First-principles data

| Formula | System | Method | Centre-to-ligand Ga–C distance [Å] | Centre-to-ligand Ga–Cl distance [Å] | C-Ga-Cl bond angle [°] | θ(Cl–Ga–Cl) [°] |
|---|---|---|---|---|---|---|
| gaseous Ga(CH2tBu)Cl2⁺ | doublet, cation of: dichloro(neopentyl)gallium | ωB97X-D3(BJ) | 2.170 | 2.076 | 111 | 137 |